{"compound": "Ba2CaTe3", "space_group": "No. 164", "method": "PBEsol", "me* [m₀]": 0.35}
{"compound": "ordered Cd0.4Zn0.6S0.6Se0.4", "space_group": "No. 160", "method": "HISS+SOC", "me* [m₀]": 0.18}
{"compound": "ordered In0.25Al0.75P0.75Sb0.25", "space_group": "No. 156", "method": "HSE06", "remark": "doubtful", "me* [m₀]": 0.21}
{"compound": "ordered ZnHf0.5Ti0.5O3", "space_group": "No. 146", "method": "r²SCAN", "remark": "doubtful", "me* [m₀]": 3.39}
{"compound": "Sn3AsO4F3", "space_group": "No. 146", "method": "LDA", "me* [m₀]": 0.77}
{"compound": "Al3PAs2", "space_group": "No. 119", "method": "r²SCAN", "remark": "doubtful", "me* [m₀]": 0.32}
{"compound": "PbAl2O4", "space_group": "No. 182", "method": "MVS", "me* [m₀]": 0.85}
{"compound": "K4Na4SOSe2", "space_group": "No. 107", "method": "TM", "remark": "doubtful: the cell isn't fully relaxed", "me* [m₀]": 0.29}
{"compound": "ordered Al0.5Ga0.5VO4", "space_group": "No. 8", "method": "r²SCAN", "remark": "doubtful", "me* [m₀]": 2.27}
{"compound": "Li4BaSb2", "space_group": "R-3m", "method": "SCAN+rVV10", "me* [m₀]": 0.40}
{"compound": "Cs2SrZnBr6", "space_group": "Fm-3m", "method": "r²SCAN+rVV10", "me* [m₀]": 0.34}
{"compound": "Ba3Zr2PbO9", "space_group": "No. 164", "method": "LAK", "me* [m₀]": 0.64}
{"compound": "BaSr2SiO5", "space_group": "No. 69", "method": "optB88-vdW", "remark": "doubtful", "me* [m₀]": 0.43}
{"compound": "HfPb2GeO8", "space_group": "No. 35", "method": "r²SCAN", "me* [m₀]": 0.22}
{"compound": "Be4ZnSe5", "space_group": "No. 119", "method": "r²SCAN", "remark": "doubtful", "me* [m₀]": 0.40}
{"compound": "Hg2SiSe4", "space_group": "No. 82", "method": "PBEsol", "me* [m₀]": 0.10}
{"compound": "Li2BeSi", "space_group": "No. 216", "method": "r²SCAN", "me* [m₀]": 0.41}
{"compound": "LiZnBiF6", "space_group": "No. 143", "method": "AM05", "me* [m₀]": 0.74}
{"compound": "CdZn3S2Te2", "space_group": "Pm", "method": "LDA", "me* [m₀]": 0.11}
{"compound": "K4H2O2BrCl", "space_group": "No. 6", "method": "r²SCAN+D3(BJ)-ATM", "me* [m₀]": 0.45}
{"compound": "AgPN2", "space_group": "I-42d", "method": "r²SCAN+rVV10", "me* [m₀]": 0.47}
{"compound": "Cs2GeCl5I", "space_group": "No. 107", "method": "BEEF-vdW", "me* [m₀]": 0.58}
{"compound": "ordered Hg0.25Cd0.5Zn0.25Te", "space_group": "No. 82", "method": "PBEsol", "me* [m₀]": 0.03}
{"compound": "Li2CdCl2Br2", "space_group": "No. 65", "method": "PBEsol+D3(BJ)", "me* [m₀]": 0.29}
{"compound": "Lu5InWO12", "space_group": "No. 1", "method": "PBEsol", "remark": "doubtful", "me* [m₀]": 2.01}
{"compound": "CsIrTe2", "space_group": "No. 166", "method": "r²SCAN", "me* [m₀]": 0.26}
{"compound": "Zn7Se4S2Te", "space_group": "No. 8", "method": "r²SCAN+D3(BJ)-ATM", "me* [m₀]": 0.14}
{"compound": "Na2SnTeO6", "space_group": "R3", "method": "TASK", "me* [m₀]": 0.58}
{"compound": "Sn4AsI3Br2", "space_group": "No. 12", "method": "r²SCAN", "me* [m₀]": 0.17}
{"compound": "ordered HgIn0.5Al0.5I2", "space_group": "No. 1", "method": "r²SCAN", "remark": "doubtful", "me* [m₀]": 0.45}
{"compound": "MgBeSe2", "space_group": "No. 8", "method": "PBEsol", "remark": "doubtful", "me* [m₀]": 0.43}
{"compound": "Ca2Zn3Se3TeS", "space_group": "No. 8", "method": "r²SCAN", "me* [m₀]": 0.21}